r²SCAN predicts that LuMnPO (space group Pmc2$_1$) has a mean Mn spin moment together with the spin it induces in its surroundings of 5 Bohr magnetons.

r²SCAN predicts that CoPdAs$_4$ (space group P2/m) has an absorptive part ε$_2$ of the interband dielectric function averaged from 800 to 2500 nm of 18.

r2SCAN+U gives Ca$_2$MnVO$_6$ (space group P2$_1$/m) an electron band mass of 1.80 m_e.

r2SCAN+rVV10 gives C$_3$H$_7$FeN$_2$O$_2$S (space group P$\bar{1}$) a compression modulus of 11 GPa.

In experiments on ZnIn2Se4 (defect chalcopyrite, I-4), the density is 5.44 g/cm³. r2SCAN+rVV10 predicts that ZnIn2Se4 (space group P-42m) has a shear modulus of elasticity of 21.6 GPa, a Young's modulus E of 55.4 GPa, a Poisson ratio (ν) of 0.28, a density ρ of 5.40 g/cm³, a modulus of hydrostatic compression of 42.7 GPa and an A$_U$ of 1.1.

HSE06 predicts that K2Co2F7 (space group Ama2) has a calculated electronic band gap of 1.94 eV.

HSE06 predicts that NaSnF$_5$ (space group C2/c) has a calculated electronic band gap of 6.96 eV.

r²SCAN gives HfTi$_2$Al$_5$ (space group I4/mmm) an interband contribution to ε$_2$ at 0.5 eV of 41, an interband contribution to ε$_2$ at 0.75 eV of 24, an interband contribution to ε$_2$ at 1 eV of 24, an interband contribution to ε$_2$ at 1.25 eV of 33, an interband contribution to ε$_2$ at 1.5 eV of 31 and an interband contribution to ε$_2$ at 2 eV of 27.